| formula | symmetry | case | theory | remark | Q_int (equilibrium, Ta-rich, from the most stable site) [eV] | Q_int (equilibrium, N-rich, from the most stable site) [eV] |
|---|---|---|---|---|---|---|
| tantalum mononitride (TaN) | P-6m2, no. 187 | Sn impurity, chemical-potential range limited by precipitation of the pure elements or by vacancies forming spontaneously, without other compounds as competing phases | PBEsol on r2SCAN geometries | not checked against measurements; this route is in doubt | 13.81 | 16.48 |